Simulation summary

AgRu3 (P4/mmm) was studied in DFT-PBE (remark: without LO-TO splitting), where its ω_max(Γ) equals 196 1/cm.